amorphous SiO$_2$ with a methylated surface, used as a model of SiOCH, having 2.8 Si-CH$_3$ and 1.4 OH per square nanometer, H2O adsorbed on a full inhibitor layer of butylphosphonic acid (bound by BuPO3H2 + OH* → PC4H10O3* + H2O; 0.7 per nm²), 1.45 nm² supercell, gas pressure 10 Pa; transition-state theory on HSE06-D3(BJ)//r2SCAN+rVV10 (remark: r2SCAN+rVV10 missed its lab check on layers' densities and losses; one patch of a glass that a learned potential made; the slab may have a lower form); log10 of the equilibrium site occupancy (fraction of sites) by the intact molecule at 250 °C, neglecting reactions: -7.2
β-Si3N4(0001) with 6.0 OH and 6.0 NH per nm², tetrakis(dimethylamido)hafnium adsorbed on a full inhibitor layer of bis(dimethylamino)dimethylsilane (bound by SiMe2(NMe2)2 + H* → SiC4H12N* + C2H7N; 2.0 per nm²), less one molecule per cell,, 1.50 nm² cell, gas at 10 Pa; transition-state theory on r2SCAN+rVV10 (remark: not checked against measurements; the slab has a lower form; with estimated vibrations); log10 of the equilibrium site occupancy (fraction of sites) by the intact molecule at 250 °C, neglecting reactions: -4.9
clean W(110) surface, bis(ethylcyclopentadienyl)ruthenium adsorbed on a full inhibitor layer of aniline (bound by aniline → C6H6N* + ½ H2; 2.0 per nm²), less one molecule per cell,, 1.48 nm² supercell, gas pressure 10 Pa; transition-state theory on rev-vdW-DF2//r2SCAN+rVV10 (remark: not checked against measurements; with estimated vibrations); log10 of the equilibrium site occupancy (fraction of sites) by the intact molecule at 250 °C, neglecting reactions: 0.0